compound; symmetry; functional; result
perovskite calcium ruthenium trioxide; -; r2SCAN; "elongation of the Wulff polyhedron 1.01; flatness of the crystal's equilibrium form 1.02; area-weighted mean surface energy from the Wulff construction 1.442 J m⁻²; nanoparticle formation energy (size 5 nm) -1.948 eV atom⁻¹; degree of sphericity of the equilibrium crystal habit 0.96"
RuIrO₄; No. 65; r2SCAN; "elongation of the Wulff polyhedron 1; flatness of the crystal's equilibrium form 1.04; relative area of the most exposed facet family in the Wulff construction 50 %; area-weighted mean surface energy from the Wulff construction 1.721 J m⁻²; nanoparticle formation energy (size 5 nm) -0.932 eV atom⁻¹; degree of sphericity of the equilibrium crystal habit 0.91"
Y₂Ir₃Si₅; No. 72; r2SCAN; "elongation of the Wulff polyhedron 1.11; flatness of the crystal's equilibrium form 1.03; relative area of the most exposed facet family in the Wulff construction 25 %; area-weighted mean surface energy from the Wulff construction 1.634 J m⁻²; nanoparticle formation energy (size 5 nm) -0.835 eV atom⁻¹; degree of sphericity of the equilibrium crystal habit 0.95"
Ni₂ZnB; No. 12; r2SCAN; "elongation of the Wulff polyhedron 1.07; flatness of the crystal's equilibrium form 1.05; relative area of the most exposed facet family in the Wulff construction 22 %; area-weighted mean surface energy from the Wulff construction 1.92 J m⁻²; nanoparticle formation energy (size 5 nm) -0.136 eV atom⁻¹; degree of sphericity of the equilibrium crystal habit 0.95"